Simulation summary

According to DFT (r2SCAN), EuPd3B [Pm-3m] has a maximum on-site magnetic moment of 6.71 Bohr magnetons, a volume magnetization μ_0M of 0.00 T, an absolute value of the spin polarization at E_F of 0.00 % and an energy advantage of parallel spin alignment over the best alternative arrangement of -12 meV per magnetic atom. At the derived from HSE06, and from the study of doping limits (r²SCAN, against HSE06's band edges) level, ZnBeSi₂N₄ [Pc] shows an energy span from the hole-doping limit to the electron-doping limit of 2.33 eV. According to r²SCAN+rVV10, a neutral Se vacancy in K₂Ag₂GeSe₄ [Fddd] has a change in net spin moment caused by a single vacancy of 0.00 Bohr magnetons. At the DFT (r2SCAN) level, CrAl₇ [Fm3̄m] (spin polarisation off) shows an E_f of 0.1 eV per atom. As measured, CrAl7 (C2/m) has a formation enthalpy of -22.4 kcal/mol, or -0.121 eV/atom (298 K). At the DFT (r2SCAN) level, HfTi₃N₄ [Cmmm] shows an atomic volume of 10 Å^3/atom. According to r²SCAN+rVV10, a Nd₅AgSe₈(112) slab [I4̄] has an E_surf of 0.8 J/m^2. According to DFT (r2SCAN), magnetoplumbite-type SrGa₁₂O₁₉ has a volumetric mass density of 6.15 g/cm3, a decomposition energy (negative if stable) of -3 meV per atom and a cohesion energy of 4.98 eV per atom. At the DFT (r2SCAN) level, a Ta₈Mn(101) slab [I4/mmm] shows an E_surf of 2.7 J/m^2.